Simulation summary

CrYKCl6 (C2/c, no. 15) by r2SCAN+U+rVV10 => hull distance 33 meV/atom, density 2.53 g/cm3
Sr3La2UAs6 (C2/m) by r2SCAN + SOC => spin-splitting energy ΔE (VB) 0.00 meV, valence-band spin-splitting coefficient α 0.00 eV Å, SOC-induced conduction-band spin splitting 0.00 meV, conduction band spin splitting parameter α_c 0.00 eV Å
ZnYGe2 (I4/mmm, no. 139) by DFT-r2SCAN => average QTAIM charge of Y 1.63 e, average QTAIM charge of Zn 0.04 e, average QTAIM charge of Ge -0.84 e
Al7Cu16Sc6 (Fm-3m, no. 225) by DFT-r2SCAN => Sc 3d contribution to N(E_F) in states per eV per Sc atom 0.78, Cu 3d contribution to N(E_F) in states per eV per Cu atom 0.10, Al 3p contribution to N(E_F) in states per eV per Al atom 0.45
Ga4Ir3NiY2 (P-4m2, no. 115) by DFT-r2SCAN => 450 nm reflectance 54 %, 550 nm reflectance 55 %, 633 nm reflectance 55 %, 650 nm reflectance 56 %
Cr2CdYO8 (I-4m2, no. 119) by r2SCAN+U => worst-axis resistivity scaling figure of merit ρ_0 × λ 526 ×10⁻¹⁶ Ω m², spin polarization of the current 100 %
AgGdS2 (P4_12_12, no. 92) by DFT-r2SCAN => volume scaling exponent of the magnetic moment 0.02, bulk modulus 46.4 GPa
InPd2Y3 (P4/mmm, no. 123) by DFT-r2SCAN => imaginary part of the dielectric constant due to interband transitions at 0.5 eV 33, imaginary part of the dielectric constant due to interband transitions at 0.75 eV 34, imaginary part of the dielectric constant due to interband transitions at 1 eV 21, imaginary part of the dielectric constant due to interband transitions at 1.25 eV 17, imaginary part of the dielectric constant due to interband transitions at 1.5 eV 14, imaginary part of the dielectric constant due to interband transitions at 2 eV 14